First-principles data

We ran rev-vdW-DF2 on HCHO(a) → HCO(a) + H(a) on Ru(0001) precovered with 2.9 trimethylenemethane/nm² (1.02 nm² cell, tmm: trimethylenemethane) (remark: this method missed its lab check on clean surfaces' barriers; any barrier to entering the layer is left out) and found that its transition-state energy referenced to the vapor-phase reactant is -0.90 eV.